First-principles data

PdNiGeSi in Pmc21, (010) surface, 17.8 Å film; PBEsol; electron work function 4.3 eV
ordered In$_{0.5}$Ga$_{0.5}$N (010) in Cm, no. 8, thickness t = 6.7 Å; PBEsol; ionization energy 5.6 eV
PbGeCTe in P3m1; MS2; DOS near E$_F$ (about ±0.2 eV) 0.235 states/eV per atom; ⟨v$_F$⟩ 12.56 10⁵ m/s
half-Heusler HfNiSi (110), thickness t = 8.1 Å; rev-vdW-DF2 (remark: doubtful: it includes the strain energy of another functional's geometry); surface energy per unit area 2.6 J m-2
MnCoPdNi (110) in Pmm2, no. 25, thickness t = 8.5 Å; PBE; DOS near E$_F$ (about ±0.2 eV) 0.926 states/eV per atom; spin polarization near E$_F$ -52.60 %; maximum site-projected spin moment 3.680 μB
MoN (11$\bar{2}$0) in P6$_3$/mmc, no. 194, thickness t = 5.6 Å; PET-OMat-S (machine-learned potential); surface energy per unit area 1.9 J m-2
monoclinic NaOH; PBE; length of lattice vector a 3.449 angstrom; cell parameter along the b axis 3.433 angstrom; c 6.000 angstrom
CsRbCl2 in P-3m1, (10-10) surface, 16.0 Å film; PBE; calculated energy gap 4.5 eV
stishovite (SiO2) in P42/mnm, P substituting for O, under -3.6% of biaxial strain in the (001) plane, 1 in 16; r²SCAN+D4; total spin moment m$_s$ of the cell 1 μB; maximum site-projected spin moment 0.421 μB
ordered InP$_{0.5}$As$_{0.5}$ in P3m1, no. 156; PBEsol; calculated energy gap between occupied and unoccupied states 0.060 eV
MgNi2O4 in I41/a; r²SCAN; length of lattice vector a 5.851 angstrom; c 8.068 angstrom; calculated density 4.947 g/cc; mean nearest-neighbor separation 1.889 angstrom; mean nearest-neighbour (NN) distance of magnesium for a coordination number of 4 1.961 angstrom
GaAlBAs$_3$ in P3m1, no. 156, neutral missing gallium atom, 24-atom simulation cell; SCAN; maximum site-projected spin moment 0.252 μB
InP, thin film exposing the (110) face, t ≈ 10 Å, outermost P atoms replaced with N; PBEsol; electron affinity (EA) 4.7 eV
Sc3AlInN5 in Imm2; PBEsol; formation energy -1.4 eV atom⁻¹
WB$_4$ in Immm, no. 71, at a (001) biaxial strain of +1.5%; PBE; DOS near E$_F$ (about ±0.4 eV) 0.110 states/eV per atom
SbNbS$_4$ in P2/m, no. 10; LDA (remark: doubtful: it includes the strain energy of another functional's geometry); formation energy -0.7 eV atom⁻¹
Li6CoCl8 in I4/mmm, Zn substituting for Li, 1 in 12; PBEsol; length of lattice vector a 7.147 angstrom; c 10.07 angstrom; ⟨d⟩ from the doped site to its 6 NNs 2.451 angstrom; relative change in mean atomic volume -0.053 %
Cs$_6$OBr$_3$Cl in R$\bar{3}$c, no. 167; PBEsol; mean atomic volume 41 Å3/atom
Ti$_2$N (11$\bar{2}$0) in R$\bar{3}$m, no. 166, thickness t = 6.0 Å; PBE; DOS near E$_F$ (about ±0.2 eV) 1.031 states/eV per atom
In$_4$Ga$_4$Se$_3$STe$_4$, 2D sheet; PET-MAD-S 1.6 (machine-learned potential); formation energy -0.5 eV atom⁻¹
TiCrN2 in P4/mmm, Fe substituting for Cr, 1 in 8; r²SCAN; substitutional energy 1.0 eV
ZrTiNbN3 in P3m1, (11-20) surface, 4.6 Å film; r²SCAN (remark: doubtful: it includes the strain energy of another functional's geometry); surface energy per unit area 2.7 J m-2
LaVN2F2 in Imma, (110) surface, 10.7 Å film; PBEsol; mean nearest-neighbor separation 1.873 angstrom; distance between the top and bottom atomic planes of the slab 10.18 angstrom; minimum nearest-neighbour distance 1.637 angstrom
D022 NbPd$_3$ (100), thickness t = 5.8 Å; PBE; calculated energy gap 0.0 eV